Calculated properties

crystal, system, method, remark, Cl-C separation at the saddle point (bond broken in the reaction) [angstrom], lower bound on the imaginary-mode wavenumber of the transition state [cm^-1]
"bare CoSi2(111), ending in a Si-Co-Si trilayer", "etch step CH3Cl(g) → CH3 (on 1 Si) + Cl (on 1 Si) (CH3Cl breaking its C-Cl bond), 1.10 nm² cell", r2SCAN+rVV10, a structure isn't fully relaxed; its electronic state is in doubt, 2.35, 444
uncovered Re(0001) surface, "etch step CH3Cl(g) → CH3 (on 3 Re) + Cl (on 3 Re) (CH3Cl breaking its C-Cl bond), periodic surface cell, 1.05 nm² in area", r2SCAN+rVV10, -, 2.24, 386